- MeCp adsorbed on Rh(211): rev-vdW-DF2 net Bader charge of the adsorbate -0.12 e, adsorption-induced work function change at a coverage of one adsorbate per 1.07 nm² -0.75 eV, highest harmonic vibrational frequency of the adsorbate 3094 cm^-1